Simulation summary

cubic BAs, O-for-As substitution, charge state +1, off-center O, free-carrier scattering neglected, defect concentration 1×10²⁰ cm⁻³; PBEsol (partly with r²SCAN force constants) + T-matrix and Boltzmann transport (remark: the same calculation in r2SCAN missed its lab check on dopants that give free carriers; from a small supercell, whose images affect the defect strongly); lattice thermal conductivity at 300 K with defect scattering from the mass difference only 228 W/(m K); κ_L (300 K, defect IFC perturbation only) 95.7 W/(m K)
Ga1 In1 O4 Zn1 (R3m), As-for-Zn substitution, ordered structure, charge state +1, phonon-carrier scattering neglected, defect concentration 1×10²⁰ cm⁻³, directionally averaged; HSE06 (partly with r²SCAN force constants) + T-matrix and Boltzmann transport (remark: the same calculation in r2SCAN missed its lab check on dopants that give free carriers; the defect's scattering is probably a little low; the real, disordered material conducts heat much less well); κ_lat at 300 K with boundary scattering (L = 20 nm) 4.68 W/(m K); κ_lat at 300 K with boundary scattering (L = 100 nm) 7.18 W/(m K); κ_lat at 300 K with boundary scattering (L = 1000 nm) 11.1 W/(m K)